Calculated properties

tetragonal TlMnCl3 (P4/mbm) was studied in r2SCAN+U, where its E_f equals -1.5 eV/atom.
Within r2SCAN meta-GGA, Zr4FeAl2 (Cmmm) (remark: the magnetic order is undecided) is found to have a magnetic moment of 0.0 μB/atom.
orthorhombic AgHgSI (Pmma) was studied in HSE06+D3, where its theoretical direct gap E_g^dir equals 2.45 eV, its crystal density equals 6.92 g/cm3 and its energy relative to the most stable decomposition products equals 1 meV/atom. As measured, AgHgSI (high-temperature orthorhombic) has a density of 6.67 g/cm³ (directly measured density).
monoclinic Pd3F8 (C2/m) was studied in a test of r2SCAN's magnetic order (no splitting calculated), where its HSE06 mean altermagnetic band splitting equals 0.000 eV.